First-principles data

NiCo₃Ge₂ in Pm, No. 6 | GGA-PBEsol | shortest bond length from Co to its first coordination sphere 2.322 angstrom | maximum distance from Co to its first-shell neighbors 2.739 angstrom
CoSc₃BC₃ in Cm, No. 8 | GGA-PBE | shortest bond length from Co to its first coordination sphere 2.091 angstrom | maximum distance from Co to its first-shell neighbors 2.169 angstrom
CoNi3Ge2Si2 in Pm | GGA-PBEsol | shortest bond length from Co to its first coordination sphere 2.234 angstrom | maximum distance from Co to its first-shell neighbors 2.853 angstrom
NiCoSi₄ in C2/m, No. 12 | GGA-PBEsol | shortest bond length from Co to its first coordination sphere 2.278 angstrom | maximum distance from Co to its first-shell neighbors 2.309 angstrom
Ni₃Pt₂Co₃ in Pm, No. 6 | GGA-PBEsol | shortest bond length from Co to its first coordination sphere 2.413 angstrom | maximum distance from Co to its first-shell neighbors 2.651 angstrom
Zr₂HfCo₆Si₆ in C2/m, No. 12 | GGA-PBE | shortest bond length from Co to its first coordination sphere 2.235 angstrom | maximum distance from Co to its first-shell neighbors 2.247 angstrom
CoO in R3m, -3% biaxial strain in the (0001) plane, other dimensions held | GGA-PBEsol (remark: doubtful: the cell may not be fully relaxed) | shortest bond length from Co to its first coordination sphere 1.841 angstrom | maximum distance from Co to its first-shell neighbors 1.870 angstrom